Computed values

r2SCAN meta-GGA predicts that a Na dopant on a Ta site in ferroelectric TaLiO₃ (space group R3c, No. 161) (remark: this charge state isn't settled) has a minimum Na–O interatomic distance in charge state +1 of 2.03 Å and a Na off-site displacement, q = +1 of 0.49 Å.